DFT results

trigonal NTiW (P31m) | DFT (PBEsol) | bulk modulus 293 GPa
cubic MnPbRhTi (F4̄3m) | HSE06 hybrid DFT | bulk modulus 186 GPa
orthorhombic AsInO₃ (Pna2₁) | MACE-MPA-0 (machine-learned potential) | bulk modulus 82 GPa
rhombohedral C₃Nb₂Ta₂ (R3m) | PET-MAD-S 1.6 (machine-learned potential) | bulk modulus 243 GPa